crystal  symmetry  case  method  result
rhombohedral GaSbP6  R3m  -2% (0001) biaxial strain  DFT (PBEsol)  calculated band gap 0.00 eV
monoclinic tungsten diphosphide  C2/m  -  optB86b-vdW  average DOS within approximately ±0.2 eV of the Fermi level 0.292 states/eV per atom